[LDA (VWN)] Ni₃PdCd₈ (No. 221) (remark: doubtful): N(E) within ~0.4 eV of EF = 0.452 states/eV per atom
[rVV10] YSc₂C₂ (No. 164): N(E) within ~0.4 eV of EF = 0.489 states/eV per atom
[PBEsol] CeCoSi₃ (No. 42): N(E) within ~0.4 eV of EF = 1.453 states/eV per atom, maximum phonon frequency at Γ (simulation cell) = 422.3 cm⁻¹
[PBEsol] NbW₃Mo₆ (No. 38) (remark: doubtful: it relaxed to a cell whose proportions differ from the given one's by over 8%): N(E) within ~0.4 eV of EF = 0.529 states/eV per atom, VRH shear modulus G = 130.2 GPa, polycrystalline Young's modulus (Hill) = 338.7 GPa, maximum phonon frequency at Γ (simulation cell) = 270.4 cm⁻¹, mixing energy relative to W₂Mo₃ and Nb₂Mo₃ in the I4/mmm structure = -10.16 meV/atom, Poisson's ratio (Voigt–Reuss–Hill average) = 0.301
[MS-PBEl] Y4Hf3ZrAs4 (C2/m): N(E) within ~0.4 eV of EF = 0.819 states/eV per atom
[HSE06] Mg6Ga3Si2Ge (C2), -2.4% biaxial strain in the (001) plane, other dimensions held: N(E) within ~0.4 eV of EF = 0.160 states/eV per atom, E(ε) − E(0) = 12.34 meV/atom, half-trace of the in-plane stress tensor (compression negative) = -4.468 GPa
[r2SCAN] Nb3MoW (Cmcm): N(E) within ~0.4 eV of EF = 0.856 states/eV per atom, maximum phonon frequency at Γ (simulation cell) = 243.8 cm⁻¹, mixing energy relative to Nb₃Mo₂ and Nb₃W₂ in the I4/mmm structure = 1.316 meV/atom
[vdW-DF-cx] HfZrAuCu (No. 35): N(E) within ~0.4 eV of EF = 0.537 states/eV per atom
[MS0] Nb₆As₅P (No. 189), lattice fixed to that of Mo₆As₅P: N(E) within ~0.4 eV of EF = 0.261 states/eV per atom
[AM05] Mn₃Pt (No. 166): N(E) within ~0.4 eV of EF = 1.398 states/eV per atom, spin polarization near the Fermi level = 8.46 %, maximum local spin moment = 0.497 Bohr magnetons [measured: Mn3Pt (Cu3Au type, Pm-3m): ordered moment = 3 μB (for Mn, 77 K, atomically ordered)]
[rVV10] CGe₁₂Si₃ (No. 156): N(E) within ~0.4 eV of EF = 0.079 states/eV per atom
[PBEsol] InGa₅PBi₅ (No. 156): N(E) within ~0.4 eV of EF = 0.172 states/eV per atom, VRH shear modulus G = 19.79 GPa, polycrystalline Young's modulus (Hill) = 51.57 GPa, elastic stiffness constant C11 = 69.26 GPa, elastic stiffness constant C12 = 33.95 GPa, elastic stiffness constant C13 = 23.75 GPa
[HSEsol] Si₅C (No. 187), under uniaxial strain of -2% in the [1-100] direction: N(E) within ~0.4 eV of EF = 0.078 states/eV per atom, E(ε) − E(0) = 3.809 meV/atom, applied uniaxial stress (σ > 0 for tension) = -3.437 GPa
[mBEEF] L12 Ni₃Ga: N(E) within ~0.4 eV of EF = 0.568 states/eV per atom, spin polarization near the Fermi level = -51.13 %, maximum local spin moment = 0.374 Bohr magnetons
[PBEsol] CoRhIn₂O₈ (No. 2): N(E) within ~0.4 eV of EF = 0.612 states/eV per atom, spin polarization near the Fermi level = -18.96 %, maximum local spin moment = 0.890 Bohr magnetons
[HSE06] MnFeCo₂Ni₆ (No. 6) (remark: doubtful: the cell isn't fully relaxed): N(E) within ~0.4 eV of EF = 0.336 states/eV per atom, spin polarization near the Fermi level = -34.89 %, maximum local spin moment = 3.936 Bohr magnetons